1. nickel monoaluminide in Pm3̄m, F bound to the Al vacancy, 2-fold Al-coordinated F, one Ni atom transferred from the Ni to the Al sublattice: DFT (r2SCAN) (remark: not checked against measurements; the lone vacancy reconstructs, with one Ni atom moved from its own site to a site of Al) binding energy of interstitial fluorine to the vacancy excluding ZPE (positive for attraction) 1.97 eV, E_bind(F_i–vacancy) incl. ZPE (attraction positive) 1.99 eV